Simulation summary

At the DFT-r2SCAN level, orthorhombic C4MoSi3 in Pmm2 shows an enthalpy of formation of 0.05 eV atom⁻¹.
According to vdW-DF2, majindeite (Mg2Mo3O8) (remark: doubtful: it includes the strain energy of another functional's geometry) has an enthalpy of formation of -2.51 eV atom⁻¹.
According to PET-OMat-S (machine-learned potential), IrNi5PtAg in I212121 has an enthalpy of formation of 0.08 eV atom⁻¹.
In experiments on SeZn (F-43m), the formation enthalpy is -163.2 kJ/mol (298 K). According to DFT-PBEsol, rhombohedral SeZn in R3m has an enthalpy of formation of -0.67 eV atom⁻¹.
At the DFT-PBEsol level, rhombohedral CHf2Sb in R-3m shows an enthalpy of formation of -0.75 eV atom⁻¹.
According to DFT-HSE06, Y4Co3Ga in Pmm2 (remark: doubtful: it includes the strain energy of another functional's geometry) has an enthalpy of formation of -0.20 eV atom⁻¹.
According to DFT-PBEsol, Cd3Zn2TeSe4 in Cm has an enthalpy of formation of -0.54 eV atom⁻¹.
According to DFT-r2SCAN, tetragonal Ga2MoTa2 in P4/mbm has an enthalpy of formation of -0.27 eV atom⁻¹.
According to DFT-HSE06, tetragonal NbSn8Ta3 in P422 has an enthalpy of formation of -0.05 eV atom⁻¹.
According to DFT-HSE06, tetragonal BC3Sc3 in P4/mmm (remark: doubtful: it includes the strain energy of another functional's geometry) has an enthalpy of formation of -0.66 eV atom⁻¹.
In experiments on AgS2Sb (phase not stated), the formation enthalpy is -103 kJ/mol (298 K, EMF). According to DFT-r2SCAN, orthorhombic AgS2Sb in Pnma has an enthalpy of formation of -0.27 eV atom⁻¹.
According to MS2, orthorhombic Ge3Si5W4 in Amm2 (remark: doubtful: it includes the strain energy of another functional's geometry) has an enthalpy of formation of -0.12 eV atom⁻¹.